Simulation summary

Calculations on an O atom (bonded to 2 Ga and 1 Zn; 3.70 Å from the defect) at an O vacancy holding one H (charge -1; as H on metal; the missing O was bonded to 1 In, 1 Ga and 2 Zn; nearest metals In at 1.7 Å, In at 2.1 Å, Zn at 2.2 Å, Ga at 2.7 Å and Zn at 3.2 Å) in amorphous mixed oxide of indium, gallium and zinc in the atomic proportions 1:1:2 with LAK on r2SCAN geometries (remark: such values missed their lab check; a learned potential made the glass; metals trap two of the electrons, and in HSE06 such forms are almost never as stable as charge +1; includes a lasting rearrangement of the glass) yield a quadrupole coupling C_Q of ¹⁷O of 3.87 MHz.